Computed values

At the PBEsol level, TiSi6C7 (#160) (+0.75% biaxial strain parallel to (0001)) shows a hole eff. mass (directional harmonic avg.) of 0.809 m0, an E_strain of 1.941 meV per atom and an average in-plane stress (σxx + σyy)/2 (tensile > 0) of 3.897 GPa. At the optB88-vdW level, SnPtS4 (#12) (+3% biaxial strain parallel to (001)) shows an average electron effective mass of 0.46 m0. According to AM05, Cu6SnSi (Pmm2) (+1.2% uniaxial strain along [010]) has a calculated bandgap energy of 0.00 eV. According to PBEsol, Sr3ReH7 (#194) (+1.5% strain applied along the [0001] axis) has an average Poisson strain of -0.365 %. At the SCAN level, WAg (#65) shows a ΔHf of 0.72 eV atom⁻¹. At the r2SCAN level, Na2CoSnO4 (C2/m) (-1% biaxial strain in the (001) plane) shows a unit-cell parameter a of 10.70 Å, a lattice constant b of 3.082 Å, a cell parameter along the c axis of 5.493 Å, a crystal density of 5.348 g/cc, a mean nearest-neighbour distance of 2.152 Å and a shortest Co–X distance (X in the first shell) of 2.104 Å. At the SCAN level, RuCo2NiSi8 (#160) shows a N(E) within ~0.4 eV of EF of 0.301 states/eV per atom. According to LDA, LiSbS2 (#47) (under an applied pressure of 4 GPa) has a N(E) within ~0.2 eV of EF of 0.436 states/eV per atom and a mean Fermi velocity ⟨vF⟩ of 4.940 10⁵ m/s. According to r²SCAN+D3(BJ), Li3Ge (#225) has a K0 of 36 GPa. At the PBEsol level, In5Sb4Bi (#160) (+0.75% strain applied along the [0001] axis) shows an average Poisson strain of -0.179 %. At the RPBE level, Fe4Co3Ni (#229) shows a net magnetization of 2.14 μB per atom. According to PBE, hexagonal CsMgCl3 (P63/mmc) (-0.5% biaxial strain in the (0001) plane) has an E_strain of 0.266 meV per atom and an average in-plane stress (σxx + σyy)/2 (tensile > 0) of -0.155 GPa. At the PBE level, δ-AuSn (#194) (under an applied pressure of 2 GPa) shows a N(E) within ~0.2 eV of EF of 0.327 states/eV per atom and a mean Fermi velocity ⟨vF⟩ of 11.59 10⁵ m/s. At the PBEsol level, ordered InAs0.5Sb0.5 (#115) shows a unit-cell parameter a of 5.577 Å, a cell parameter along the c axis of 3.133 Å, a crystal density of 7.264 g/cc and a mean nearest-neighbour distance of 2.872 Å. According to r2SCAN, Cs2Mn4Zn2O7 (#136) has a largest local spin magnetic moment μ_spin of 4.410 Bohr magnetons. According to rigid-ion Morse (force field), MnO (R-3m) (-2% biaxial strain in the (0001) plane) (remark: doubtful) has an E_strain of 7.271 meV per atom and an average in-plane stress (σxx + σyy)/2 (tensile > 0) of -5.489 GPa.